crystal & symmetry & system & method & result \\
\hline
Hf2NiCu & Amm2 & -0.5% biaxial strain in the (001) plane & PBEsol & electronic DOS in a window of about ±0.2 eV centered on the Fermi energy 0.972 states/eV per atom; Fermi velocity averaged over the Fermi surface 2.193 10⁵ m/s; strain energy 0.743 meV per atom \\
TaRuIrCo & Pmmm & - & vdW-DF & electronic DOS in a window of about ±0.2 eV centered on the Fermi energy 0.841 states/eV per atom; Fermi velocity averaged over the Fermi surface 3.960 10⁵ m/s \\
TiCoPtAl & Pmmm & -0.8% biaxial strain in the (001) plane & PBE & electronic DOS in a window of about ±0.2 eV centered on the Fermi energy 0.734 states/eV per atom; Fermi velocity averaged over the Fermi surface 3.117 10⁵ m/s; near-E_F spin polarization 25.31 %; maximum site-projected spin moment 0.888 μB; strain energy 1.988 meV per atom; average in-plane normal stress (+ tensile, − compressive) -2.378 GPa \\
SrZrZn4Sb4 & P2/m, no. 10 & +3% biaxial strain parallel to (001), zero out-of-plane strain & PBEsol & electronic DOS in a window of about ±0.2 eV centered on the Fermi energy 0.510 states/eV per atom \\
TaSiC2 & P6_3mc, no. 186 & - & PBEsol & electronic DOS in a window of about ±0.2 eV centered on the Fermi energy 0.356 states/eV per atom \\
Sn2Si5Ge & P3m1 & -1% uniaxial strain along [11-20] & r2SCAN & electronic DOS in a window of about ±0.2 eV centered on the Fermi energy 0.043 states/eV per atom; strain energy 1.012 meV per atom; uniaxial stress (tension positive) -1.274 GPa \\
RuPdNiSi6 & P3m1 & - & LDA & electronic DOS in a window of about ±0.2 eV centered on the Fermi energy 0.251 states/eV per atom \\
SnSi2 & I4/mmm, no. 139 & - & r2SCAN & electronic DOS in a window of about ±0.2 eV centered on the Fermi energy 0.453 states/eV per atom; Fermi velocity averaged over the Fermi surface 12.62 10⁵ m/s; ΔE (vs. P-3m1 phase) 362.2 meV per atom \\